| crystal | method | Al-H distance in the transition state (breaking bond) [Å] | magnitude of the transition state's imaginary frequency (rigid slab) [cm-1] | net Bader charge on the adsorbate in the transition state [e] | zero-point correction to the forward barrier [eV] |
|---|---|---|---|---|---|
| AlH$_2$I_ads → AlHI_ads + H_ads on aluminum-terminated Al$_3$Ti(110) | rev-vdW-DF2 | 2.72 | 496 | -1.41 | -0.07 |